Simulation summary

Ca6MnO8 [Fm-3m, cubic] was studied in r2SCAN+U, where its averaged Ca self-IFC equals 156 N/m, its averaged Mn self-IFC equals 368 N/m and its averaged O self-IFC equals 151 N/m.
Bi3InSn2Se8 [C2/m, monoclinic] was studied in r2SCAN+rVV10, where its F_vib(50 K) equals 18 meV atom⁻¹, its F_vib(100 K) equals 10 meV atom⁻¹, its F_vib(200 K) equals -20 meV atom⁻¹, its F_vib(298 K) equals -62 meV atom⁻¹, its F_vib(600 K) equals -234 meV atom⁻¹ and its F_vib(1000 K) equals -522 meV atom⁻¹.
MnP-type RhAs was studied in r2SCAN, where its plasma frequency equals 3.2 eV, its square root of the mean-square Fermi velocity equals 0.38 ×10⁶ m/s, its N(E_F) for both spins equals 0.42 per eV per atom, its EPC constant λ equals 0.44, its electron–phonon transport coupling constant λ_tr equals 0.48 and its phonon energy ħω where cumulative λ_tr(ω) reaches λ_tr/2 equals 15 meV.
Within r2SCAN, Ba3Sr4(BO3)3F5 [P6_3mc, hexagonal] (remark: signs depend on the cell's orientation) is found to have a second harmonic generation (SHG) coefficient d31 of -0.29 pm/V and a second harmonic generation (SHG) coefficient d33 of 0.07 pm/V.
Within r2SCAN+U, wurtzite MnO is found to have a F_vib(50 K) of 54 meV atom⁻¹, a F_vib(100 K) of 52 meV atom⁻¹, a F_vib(200 K) of 40 meV atom⁻¹, a F_vib(298 K) of 19 meV atom⁻¹, a F_vib(600 K) of -82 meV atom⁻¹ and a F_vib(1000 K) of -273 meV atom⁻¹.
Bi2SiO5 [C2/c, monoclinic] was studied in r2SCAN, where its largest phonon frequency in the Brillouin zone equals 986 cm^-1, its highest zone-centre LO frequency equals 984 cm^-1, its first moment of the normalized phonon density of states equals 351 cm^-1, its θ_D (from mean phonon frequency) equals 673 K, its maximum phonon gap width Δω_max equals 294 cm^-1 and its vibrational zero-point energy equals 65.2 meV atom⁻¹.
Ca2ZnAsP [Cmc2_1, orthorhombic] was studied in r2SCAN (remark: signs depend on the cell's orientation), where its piezoelectric matrix element d15 (strain-charge form) equals -1.8 pC/N, its piezoelectric matrix element d24 (strain-charge form) equals -11.3 pC/N, its piezoelectric matrix element d31 (strain-charge form) equals -1.7 pC/N, its piezoelectric matrix element d32 (strain-charge form) equals -18.2 pC/N and its piezoelectric matrix element d33 (strain-charge form) equals 28.3 pC/N.
Within r2SCAN, Ba2Ag(BO3)2 [C2/m, monoclinic] (calculated at 300 K) is found to have a median velocity of phonons carrying heat along the worst-conducting direction of 1.4 km/s and a median τ_ph (heat carriers, lowest-κ direction) of 7.8 ps.
Within r2SCAN, CrBe2 [P6_3/mmc, hexagonal] (calculated at 300 K) is found to have a cubic anharmonic force as a percentage of the harmonic force at classical thermal displacements of 11, a percent 4-phonon contribution to τ⁻¹ of heat-carrying phonons of 2 and a coherences' conductivity κ_C as a percentage of total lattice thermal conductivity of 0.00.
Within r2SCAN+U, La2CuMnO6 [C2/m, monoclinic] (remark: without LO-TO splitting) is found to have a highest Γ-point phonon frequency of 646 cm^-1.
Within r2SCAN + spin-orbit coupling, holes in GaSnF4 [C2/m] is found to have a thermoelectric power at 600 K and a carrier density of 1e+18 cm⁻³ of 784 μV/K, a thermoelectric power at 600 K and a carrier density of 1e+19 cm⁻³ of 585 μV/K, a thermoelectric power at 600 K and a carrier density of 1e+20 cm⁻³ of 386 μV/K and a thermoelectric power at 600 K and a carrier density of 1e+21 cm⁻³ of 186 μV/K.
Within r2SCAN+rVV10, Ag2MnInSe4 [I-4] (at 300 K) is found to have a median mean free path Λ of thermal energy carriers of 21 nm, a median group velocity of heat-carrying phonons of 1.3 km/s and a median relaxation time of heat-carrying phonons of 17 ps.
Within r2SCAN, KV5Se8 [Cm, monoclinic] is found to have an averaged K self-IFC of 20 N/m, an averaged V self-IFC of 133 N/m and an averaged Se self-IFC of 119 N/m.
IrTe6Cl3 [R-3c, rhombohedral] was studied in r2SCAN+rVV10, where its F_vib(50 K) equals 22 meV atom⁻¹, its F_vib(100 K) equals 15 meV atom⁻¹, its F_vib(200 K) equals -11 meV atom⁻¹, its F_vib(298 K) equals -49 meV atom⁻¹, its F_vib(600 K) equals -209 meV atom⁻¹ and its F_vib(1000 K) equals -480 meV atom⁻¹.
Holes in Y2Ti2O5S2 [I4/mmm, tetragonal] was studied in HSE06 + spin-orbit coupling, where its largest ratio of power factor to scattering time at 300 K equals 5.3 ×10¹⁰ W/(m K² s), its largest ratio of power factor to scattering time at 600 K equals 17 ×10¹⁰ W/(m K² s) and its largest ratio of power factor to scattering time at 900 K equals 37 ×10¹⁰ W/(m K² s).
ordered LiTa0.5Nb0.5O3 [P4mm, tetragonal] was studied in r2SCAN, where its C11 equals 287 GPa, its C12 equals 86.2 GPa, its C13 equals 85.8 GPa, its C33 equals 164 GPa, its C44 equals 42.9 GPa and its C66 equals 134 GPa.
Within r2SCAN, berthierite (FeSb2S4) [Pnma] is found to have a shortest Fe–S bond length of 2.40 Å and a shortest Sb–S bond length of 2.44 Å.
KSbS2 [C2/c, monoclinic] was studied in r2SCAN+rVV10, where its formation energy equals -0.87 eV per atom.
Within HSE06, 3C-SiC is found to have an electronic dielectric constant of 6.39, a n of 2.53, a birefringence Δn of 0.000, a R (below E_g) of 0.187 and a high-frequency polarizability α_∞ of 3.17 Å³ per formula unit. Measurements on it find an electronic permittivity of 6.52 (3C, 300 K) and a refractive index of 2.7 (3C, at 500 nm). Measurements on SiC (hexagonal (synthetic moissanite), P63mc) find a size of the birefringence of 0.043 (single crystal, at 589 nm).
Holes in WMoO6 [R3m] was studied in HSE06 + spin-orbit coupling, where its thermoelectric power at 300 K and a carrier density of 1e+18 cm⁻³ equals 754 μV/K, its thermoelectric power at 300 K and a carrier density of 1e+19 cm⁻³ equals 555 μV/K, its thermoelectric power at 300 K and a carrier density of 1e+20 cm⁻³ equals 358 μV/K and its thermoelectric power at 300 K and a carrier density of 1e+21 cm⁻³ equals 163 μV/K.
tetragonal LiBO2 was studied in r2SCAN, where its peak electromechanical coupling k² of the shear thickness mode equals 4.1 %, its maximum e_31,f equals 1.22 C/m2 and its highest piezoelectric harvester figure of merit equals 17.0 GPa.
Within r2SCAN+rVV10, BaLaCuTe3 [Pnma, orthorhombic] (calculated at 300 K) is found to have a frequency at 50% cumulative lattice thermal conductivity for 100 nm grains of 38 cm^-1 and a frequency at 90% cumulative lattice thermal conductivity for 100 nm grains of 95 cm^-1.
La2FeGeO6 [P-1] was studied in HSE06, where its electronic dielectric constant equals 4.46, its n equals 2.11, its birefringence Δn equals 0.051, its R (below E_g) equals 0.128 and its high-frequency polarizability α_∞ equals 15.5 Å³ per formula unit.
Ag2GeO3 [P2_12_12_1, orthorhombic] was studied in r2SCAN, where its C44 equals 21.6 GPa, its C55 equals 20.1 GPa and its C66 equals 23.6 GPa.